Compound; Space group; Case; Theory; Remark; Result
OH-terminated amorphous HfO2 (6.7 OH nm⁻²); -; reaction O-H* + RuCpEt(CO)2 → O-Ru(C5H5)(CO)2* + C2H6 (RuCpEt(CO)2 = dicarbonyl(cyclopentadienyl)(ethyl)ruthenium), 1.19 nm² surface unit cell; HSE06-D3(BJ)//r2SCAN+rVV10; "not checked against measurements; one patch of a glass that a learned potential made"; "reaction energy to the adsorbed products, relative to the separated reactants -1.22 eV; E(separated products) − E(separated reactants) -0.83 eV; E_des of the gaseous product 0.39 eV"
Si-substituted Pca2₁ HfO2, 6.25% of cation sites; -; (001) epitaxial film, biaxial strain of -1%, alloy modelled by one Hf30Si2O64 SQS, spatially uniform switching where the spacer layers turn polar and the polar layers turn into spacers; HSE06 on r2SCAN+rVV10 geometries; not checked against measurements; energy barrier to polarisation reversal, ΔEb 40.9 meV per formula unit
the Σ83 (992)[1-10] symmetric tilt grain boundary in bcc W; -; -; PBEsol + spin-orbit coupling + Landauer transport; the same calculation in r2SCAN missed its lab check; "areal resistance 1.32 fΩ m²; ⟨R⟩, average electron reflection probability 50.0 %; Landauer conductance divided by cross-sectional area 0.3803 ×10¹⁵ S/m²"
clean Cu(111); -; "tetrakis(dimethylamido)hafnium adsorbed on a full inhibitor layer of acetic acid (bound by AcOH → C2H3O2* + ½ H2; 6.7 per nm²), less one molecule per cell,, 1.48 nm² surface unit cell"; transition-state theory on optB88-vdW//r2SCAN+rVV10; "not checked against measurements; with estimated vibrations"; "Arrhenius activation energy of molecular desorption at 250 °C 0.86 eV; log10 k_des (k_des in s⁻¹) for desorption of the intact molecule at 150 °C 8.8; log10 k_des (k_des in s⁻¹) for desorption of the intact molecule at 250 °C 10.8; log10 k_des (k_des in s⁻¹) for desorption of the intact molecule at 350 °C 12.1"
O vacancy near the interface of monoclinic HfO2(001) on amorphous SiO2; -; distance to interface 2 = 0.6 Å, in a-SiO2, nearest neighbors 1 × Hf, 1 × Si; HSE06 hybrid DFT; one site in one model; "net magnetic moment (spin only) in charge state -1 1 μ_B; shortest interatomic distance across the vacant site, Si-Hf, for charge state q = -1 2.86 Å; max. Hirshfeld spin per atom (Hf, q = -1) 0.37 μ_B"
a free-standing (101) film of 6 cation layers cut from tetragonal (P42/nmc) HfO2; -; indexed on a 3.6 × 3.6 × 5.2 Å cell, bare, doped with 2 Y for Hf and 1 O vacancy per 45 Å² cell, dopants in the middle layers; one-shot HSE06 on r2SCAN+rVV10 orbitals and geometries; "not checked against measurements; the doped film is only metastable"; solution energy relative to bixbyite Y2O3 and monoclinic HfO2 -0.229 eV per Y
the gas-phase dissociative ionization e⁻ + SiCl(NH2)2 → SiCl(NH2) + NH2⁺ + 2 e⁻; -; -; B2GP-PLYP-D3(BJ)//ωB97X-D3(BJ); not checked against measurements; 0 K thermochemical threshold energy 13.60 eV
gaseous Zr(CH2tBu)Cl3⁻; -; doublet, anion of: trichloro(neopentyl)zirconium; ωB97X-D3(BJ); -; zero-point energy 4.117 eV
CH2CC_ads → CHCC_ads + H_ads on aluminum-terminated RuAl(100); -; -; RPBE//rev-vdW-DF2; not checked against measurements; ΔEr (each adsorbed species calculated separately) 0.27 eV
amorphous oxide with a metal composition of In:Ga:Zn = 5:1:6; -; "O atom (bonded to 2 In, 1 Ga and 1 Zn; 3.19 Å from the defect) at interstitial H (charge -1; as H on metal; nearest metals In at 1.9 Å, In at 2.0 Å, In at 2.2 Å, Zn at 2.9 Å and In at 3.5 Å)"; HSE06 on r2SCAN geometries; "such values missed their lab check; a learned potential made the glass; usually not the lowest form at this charge; includes a lasting rearrangement of the glass"; nuclear quadrupole coupling constant C_Q of ¹⁷O -2.60 MHz
hexagonal La2O3; P-3m1; In migration by the vacancy mechanism, path: the lowest for long-range travel within one plane, on La's site, paired with a vacancy of La, charge -3; r2SCAN meta-GGA; not checked against measurements; diffusion energy barrier 1.48 eV
the gas-phase dissociative ionization e⁻ + RuCl2Br2 → RuClBr2 + Cl⁺ + 2 e⁻; -; -; B2GP-PLYP-D3(BJ)//ωB97X-D3(BJ); not checked against measurements; 0 K thermochemical threshold energy 15.62 eV
initially clean amorphous InGaZnO4 with 3.4 O atoms per nm² each replaced by 2 Br; -; surface unit cell of 1.16 nm²; rev-vdW-DF2//r2SCAN+rVV10; "a rebuilt layer, which a real surface needn't reach; one patch of a glass that a learned potential made"; vacuum level shift relative to the unmodified surface, referenced to the electrostatic potential deep in the slab 0.13 eV
bare C54-TiSi2(001) versus amorphous Si3N4 with 4.3 NH2 and 4.3 NH per nm²; -; initial uptake of bis(acetylacetonato)dioxomolybdenum with no inhibitor, precursor at 10 Pa; transition-state theory on rev-vdW-DF2//r2SCAN+rVV10 (no better than guessing on published processes); "this method missed its lab check on sticking probabilities; first steps on ideal surfaces, not a film's selectivity; one patch of a glass that a learned potential made; the slab has a lower form; this approach missed its lab check on selectivity; uptake on Si3N4 may be too low; uptake on TiSi2(001) may be too high"; "log10 of the uptake rate ratio, TiSi2(001) versus Si3N4, 150 °C 3.0; log10 of the uptake rate ratio, TiSi2(001) versus Si3N4, 250 °C 3.8; log10 of the uptake rate ratio, TiSi2(001) versus Si3N4, 350 °C 4.2"
the first intermediate in the aqueous cleavage of the Si-N bond of Si(NH2)3-NHSi(CH3)3 (a cluster model of SiCN) by H3PO4; -; "3 further explicit waters, etchant at 1 mol/L, associative path; at this point: adduct"; ωB97M-V/SMD//B3LYP-D4; -; "Wiberg bond index of the Si–N bond to the leaving group 0.72; q_IAO(central Si) 1.71 e; charge of the departing N atom in the intrinsic atomic orbital basis -1.15 e; Wiberg bond index of the newly formed Si–O bond 0.39"
tetragonal KCu4S3; P4/mmm; relaxed using the r2SCAN functional; HSE06 + Boltzmann transport with a constant relaxation time; "the same calculation in r2SCAN missed its lab check on Hall coefficients for a constant mean free path; so anisotropic that a polycrystal's value can lie far from the mean"; "ordinary RH (B ∥ a, B → 0, 295 K) 9.66 ×10⁻¹⁰ m³/C; normal Hall coefficient at 295 K in a weak magnetic field parallel to c (negative for n-type conduction) 4.55 ×10⁻¹⁰ m³/C; ordinary ⟨RH⟩ (295 K, B → 0, orientation average) 7.96 ×10⁻¹⁰ m³/C"